r2SCAN-D4/SMD//B3LYP-D4 run on aqueous cleavage of the Si-O bond of Si(OH)3-OAs(OH)2 (a cluster model of arsenic-doped oxide) by water (helped by H3PO4), 3 further explicit waters, etchant at 1 mol/L, associative path (remark: this method missed its lab check; the change with temperature is unreliable) finished: log10 k (Eyring, per bond, k in s⁻¹, 80 °C, 1 M etchant) = 1.8, log10 k (Eyring, per bond, k in s⁻¹, 160 °C, 1 M etchant) = 1.7
PBE0-D3(BJ)/SMD//B3LYP-D4 run on Si–Cl scission by aqueous OH⁻ in Si(OSiH3)(OH)2-Cl (cluster model for residual chlorine in SiO2), 3 further explicit waters, etchant at 1 mol/L, direct path with no adduct (remark: this method missed its lab check; the change with temperature is unreliable) finished: log10 k (Eyring, per bond, k in s⁻¹, 80 °C, 1 M etchant) = 4.9